Within r2SCAN, Pt2HfSn [Cmcm] is found to have an electric field gradient Vzz at Pt of 17.4 ×10²¹ V/m², a (Vxx − Vyy)/Vzz at the Pt site of 0.61, an electric field gradient Vzz at Hf of 19.8 ×10²¹ V/m², a (Vxx − Vyy)/Vzz at the Hf site of 0.45, a Hf quadrupolar coupling constant CQ (absolute value) of 1616 MHz and a highest ν_NQR(Hf) of 339 MHz.
Within r2SCAN, ZrPt2Cu [P4/mmm] is found to have an electric field gradient Vzz at Pt of -17.9 ×10²¹ V/m² and a (Vxx − Vyy)/Vzz at the Pt site of 0.00.
Within r2SCAN, Pt5ZnGe [P4/mmm] is found to have an electric field gradient Vzz at Ge of 0.17 ×10²¹ V/m².
Ni3Ir [Pmmn] was studied in r2SCAN, where its electric field gradient Vzz at Ir equals -1.22 ×10²¹ V/m², its (Vxx − Vyy)/Vzz at the Ir site equals 0.63, its Ir quadrupolar coupling constant CQ (absolute value) equals 24.1 MHz and its highest ν_NQR(Ir) equals 12.8 MHz.
Within r2SCAN, Ba3Mg3Ag2 [Pnma] is found to have an electric field gradient Vzz at Ag of 6.58 ×10²¹ V/m² and a (Vxx − Vyy)/Vzz at the Ag site of 0.56.
Y2RhAuIn4 [Amm2] was studied in r2SCAN, where its electric field gradient Vzz at Au equals 13.6 ×10²¹ V/m², its (Vxx − Vyy)/Vzz at the Au site equals 0.41, its Au quadrupolar coupling constant CQ (absolute value) equals 180 MHz and its highest ν_NQR(Au) equals 92.6 MHz.
Ca4AuN2 [Cmcm] was studied in r2SCAN, where its electric field gradient Vzz at Au equals 19.9 ×10²¹ V/m², its (Vxx − Vyy)/Vzz at the Au site equals 0.79, its Au quadrupolar coupling constant CQ (absolute value) equals 263 MHz and its highest ν_NQR(Au) equals 144 MHz.
C24H16Cl4Hg2N6 [P-1] was studied in r²SCAN+rVV10, where its electric field gradient Vzz at Hg equals -35.3 ×10²¹ V/m², its (Vxx − Vyy)/Vzz at the Hg site equals 0.26, its Hg quadrupolar coupling constant CQ (absolute value) equals 331 MHz and its highest ν_NQR(Hg) equals 167 MHz.
Within r²SCAN+rVV10, Fr2HgTe2 [C2/m] is found to have an electric field gradient Vzz at Hg of -67.0 ×10²¹ V/m², a (Vxx − Vyy)/Vzz at the Hg site of 0.07, a Hg quadrupolar coupling constant CQ (absolute value) of 627 MHz and a highest ν_NQR(Hg) of 314 MHz.
Within r2SCAN, Sr6Au2P [Pnnm] is found to have an electric field gradient Vzz at Au of 9.56 ×10²¹ V/m², a (Vxx − Vyy)/Vzz at the Au site of 0.33, an Au quadrupolar coupling constant CQ (absolute value) of 126 MHz and a highest ν_NQR(Au) of 64.4 MHz.
Y4PtSn8 [Pmm2] was studied in r2SCAN, where its electric field gradient Vzz at Pt equals -1.90 ×10²¹ V/m² and its (Vxx − Vyy)/Vzz at the Pt site equals 0.91.
AuGeS [Pmn2_1] was studied in r2SCAN, where its electric field gradient Vzz at Au equals -8.66 ×10²¹ V/m², its (Vxx − Vyy)/Vzz at the Au site equals 0.25, its Au quadrupolar coupling constant CQ (absolute value) equals 115 MHz and its highest ν_NQR(Au) equals 57.9 MHz.
Within r²SCAN+rVV10, Rb2SrHgCl6 [P2_1/c] is found to have an electric field gradient Vzz at Hg of -3.35 ×10²¹ V/m², a (Vxx − Vyy)/Vzz at the Hg site of 0.96, a Hg quadrupolar coupling constant CQ (absolute value) of 31.4 MHz and a highest ν_NQR(Hg) of 17.9 MHz.
Within r²SCAN+U+rVV10, RbHgFe2Cl8 [C2/m] is found to have an electric field gradient Vzz at Hg of -8.36 ×10²¹ V/m² and a (Vxx − Vyy)/Vzz at the Hg site of 0.62.
BaTiPt [P4/nmm] was studied in r2SCAN, where its electric field gradient Vzz at Pt equals -14.1 ×10²¹ V/m² and its (Vxx − Vyy)/Vzz at the Pt site equals 0.00.
Within r2SCAN, Ni2IrS4 [Imma] is found to have an electric field gradient Vzz at Ir of -10.9 ×10²¹ V/m², a (Vxx − Vyy)/Vzz at the Ir site of 0.09, an Ir quadrupolar coupling constant CQ (absolute value) of 214 MHz and a highest ν_NQR(Ir) of 107 MHz.
SrLa2C [P-3m1] was studied in r2SCAN, where its electric field gradient Vzz at Sr equals -4.35 ×10²¹ V/m², its Sr quadrupolar coupling constant CQ (absolute value) equals 32.1 MHz, its highest ν_NQR(Sr) equals 5.34 MHz and its electric field gradient Vzz at La equals -4.18 ×10²¹ V/m².
Within r2SCAN, Zr2PdPtAl2 [P-6m2] is found to have an electric field gradient Vzz at Pt of 22.7 ×10²¹ V/m² and a (Vxx − Vyy)/Vzz at the Pt site of 0.00.
Within r2SCAN, CaIrSi3 [I4mm] is found to have an electric field gradient Vzz at Ir of -8.25 ×10²¹ V/m² and a (Vxx − Vyy)/Vzz at the Ir site of 0.00.
Within r2SCAN, La2RhPtSi4 [Amm2] is found to have an electric field gradient Vzz at Pt of -7.83 ×10²¹ V/m² and a (Vxx − Vyy)/Vzz at the Pt site of 0.24.
Lu3Ir2Hg [P4/mmm] was studied in r2SCAN, where its electric field gradient Vzz at Ir equals -2.10 ×10²¹ V/m², its (Vxx − Vyy)/Vzz at the Ir site equals 0.00, its Ir quadrupolar coupling constant CQ (absolute value) equals 41.4 MHz, its highest ν_NQR(Ir) equals 20.7 MHz, its electric field gradient Vzz at Hg equals 3.56 ×10²¹ V/m² and its (Vxx − Vyy)/Vzz at the Hg site equals 0.00.
TlBa3IrO6 [R-3c] was studied in r2SCAN, where its electric field gradient Vzz at Ir equals 15.5 ×10²¹ V/m², its (Vxx − Vyy)/Vzz at the Ir site equals 0.00, its Ir quadrupolar coupling constant CQ (absolute value) equals 307 MHz and its highest ν_NQR(Ir) equals 153 MHz.
Ba6AuIn2N [P2_1/c] was studied in r2SCAN, where its electric field gradient Vzz at Au equals 4.20 ×10²¹ V/m², its (Vxx − Vyy)/Vzz at the Au site equals 0.77, its Au quadrupolar coupling constant CQ (absolute value) equals 55.5 MHz and its highest ν_NQR(Au) equals 30.4 MHz.
Within r²SCAN+rVV10, SrHgGeSe4 [Ama2] is found to have an electric field gradient Vzz at Hg of -22.5 ×10²¹ V/m² and a (Vxx − Vyy)/Vzz at the Hg site of 0.46.